Calculations on orthorhombic TaNb3Au8 (space group Immm, no. 71) with PET-OMat-S (machine-learned potential) yield a bulk elastic modulus of 182 GPa.

With DFT (r2SCAN), we obtain for cubic MgCd3Se4 (space group P-43m, no. 215) a bulk elastic modulus of 52 GPa.

Calculations on HfTi2Ge2 (space group P4/mbm) with DFT-PBEsol yield a bulk elastic modulus of 141 GPa.

Calculations on monoclinic InAl4AsSb3P (space group Cm, no. 8) with PET-OMat-S (machine-learned potential) yield a bulk elastic modulus of 53 GPa.

With rVV10, we obtain for monoclinic Sb2TeSeBr2 (space group Pm, no. 6) a bulk elastic modulus of 27 GPa.

With MACE-MPA-0 (machine-learned potential), we obtain for tetragonal In4GaAs5 (space group I-4m2, no. 119) a bulk elastic modulus of 54 GPa.

Calculations on chalcopyrite AgAlS2 (space group I-42d, no. 122) with GAM yield a bulk elastic modulus of 55 GPa.

Calculations on trigonal Hf3Zr6Ti3Fe2Se4 (space group P31m, no. 157) with PET-OMat-S (machine-learned potential) yield a bulk elastic modulus of 117 GPa.

With DFT-PBEsol, we obtain for Mg6Rh2Pd (space group P-3m1) a bulk elastic modulus of 82 GPa.

Calculations on orthorhombic Y7Pt2Se2 (space group Imm2, no. 44) with MACE-MPA-0 (machine-learned potential) yield a bulk elastic modulus of 69 GPa.

Calculations on CaRu2O6 (space group P-31m) with MACE-MPA-0 (machine-learned potential) yield a bulk elastic modulus of 68 GPa.

Calculations on monoclinic La2Cu2Al3Ga3 (space group C2, no. 5) with DFT (r2SCAN) yield a bulk elastic modulus of 88 GPa.

With PET-MAD-S 1.6 (machine-learned potential), we obtain for rhombohedral Ca4N2BrI (space group R-3m, no. 166) a bulk elastic modulus of 55 GPa.

With PET-OMat-S (machine-learned potential), we obtain for rhombohedral Ta3Nb4Co6 (space group R-3m, no. 166) a bulk elastic modulus of 196 GPa.

With DFT (r2SCAN), we obtain for tetragonal CsCuF3 (space group I4/mcm, no. 140) a bulk elastic modulus of 36 GPa.

Calculations on monoclinic Sr4PSbICl (space group P2/m, no. 10) with DFT (r2SCAN) yield a bulk elastic modulus of 27 GPa.

With SevenNet-0 (machine-learned potential), we obtain for Ti4NiPt3Ge4 (space group P-43m) a bulk elastic modulus of 134 GPa.

With MACE-MPA-0 (machine-learned potential), we obtain for monoclinic Cr2MnZnF8 (space group C2/m, no. 12) (remark: not the ground state) a bulk elastic modulus of 83 GPa.

With MACE-MPA-0 (machine-learned potential), we obtain for tetragonal Al2SnTe (space group I-42d, no. 122) a bulk elastic modulus of 45 GPa.

Calculations on SrPbTe2 (space group P-31m) with DFT (r2SCAN) yield a bulk elastic modulus of 38 GPa.

With Stillinger-Weber (force field), we obtain for monoclinic CdZn3S2Se2 (space group Cm, no. 8) a bulk elastic modulus of 73 GPa.

With MACE-MPA-0 (machine-learned potential), we obtain for monoclinic Sc5Bi3SbTe (space group Cm, no. 8) a bulk elastic modulus of 61 GPa.

Calculations on triclinic InGaSe2 (space group P-1, no. 2) with PET-OMat-S (machine-learned potential) yield a bulk elastic modulus of 12 GPa.

With hybrid DFT (HSE06), we obtain for monoclinic Fe3RuP4 (space group C2, no. 5) a bulk elastic modulus of 209 GPa.